SiHF-Si + NH2O⁻ reaction in water (Si–Si cleavage, (100)-like edge of the H-capped Si10 cage), extra explicit waters: 3, etchant: 1 M, mechanism: associative | r2SCAN-D4/SMD//B3LYP-D4 (remark: this method missed its lab check; no saddle was found, so a constrained structure stands in for it) | Gibbs free energy of the first transition state (Si-O bond formation) relative to the separated reactants at 25 °C 20.8 kJ/mol